* VInF3 (space group C2/m), (0 1 0) face, 8.0 Å film: r2SCAN mean nearest-neighbor separation 2.000 Å, extent of the slab's atomic coordinates along the surface normal 6.662 Å, minimum distance between any two atoms 1.925 Å
* In3PSb2 (space group Cm), (010) surface, 20.1 Å film: r2SCAN mean nearest-neighbor separation 2.667 Å, extent of the slab's atomic coordinates along the surface normal 19.04 Å, minimum distance between any two atoms 2.539 Å
* YNbN2O (space group Pmc21), (0 1 0) face, 6.2 Å film: HSE06 mean nearest-neighbor separation 1.992 Å, extent of the slab's atomic coordinates along the surface normal 4.631 Å, minimum distance between any two atoms 1.882 Å
* Sr2MgAu, (110) film, about 8 Å thick (on the ordered crystal's own axes), with Ag for the outermost Au: PBEsol mean nearest-neighbor separation 3.276 Å, thickness between the outermost atoms 5.488 Å, substituent–host nearest-neighbor distance in the film 3.162 Å
* Sc4FeZn3 (space group P4/mmm), (1 1 0) face, 9.1 Å film: PBEsol mean nearest-neighbor separation 2.694 Å, extent of the slab's atomic coordinates along the surface normal 6.998 Å, minimum distance between any two atoms 2.490 Å
* Ti3Mo2, (0001) film, about 9 Å thick ({111} on the underlying cubic axes), with Mn for the outermost Ti: PBEsol mean nearest-neighbor separation 2.460 Å, thickness between the outermost atoms 7.062 Å, substituent–host nearest-neighbor distance in the film 2.217 Å
* W3B (space group Cmcm), (0 1 0) face, 13.8 Å film: r2SCAN mean nearest-neighbor separation 2.319 Å, extent of the slab's atomic coordinates along the surface normal 12.26 Å, minimum distance between any two atoms 2.258 Å
* TaAu5 (space group C2/m), (100) surface, 17.9 Å film: r2SCAN mean nearest-neighbor separation 2.817 Å, extent of the slab's atomic coordinates along the surface normal 15.98 Å, minimum distance between any two atoms 2.773 Å
* Cu5GaAl2 (space group I4/mmm), (100) surface, 10.5 Å film: r2SCAN mean nearest-neighbor separation 2.497 Å, extent of the slab's atomic coordinates along the surface normal 8.616 Å, minimum distance between any two atoms 2.478 Å
* AgCuF3 (space group Pnma), (1 0 0) face, 11.1 Å film: PBEsol mean nearest-neighbor separation 2.000 Å, extent of the slab's atomic coordinates along the surface normal 10.16 Å
* Al5Se8, (001) film, about 10 Å thick, with Te for the outermost Se: PBEsol mean nearest-neighbor separation 2.465 Å, thickness between the outermost atoms 8.911 Å, substituent–host nearest-neighbor distance in the film 2.665 Å
* Ni4Zn (space group I4/m), (1 0 1) face, 8.9 Å film: r2SCAN mean nearest-neighbor separation 2.393 Å, extent of the slab's atomic coordinates along the surface normal 7.984 Å, minimum distance between any two atoms 2.347 Å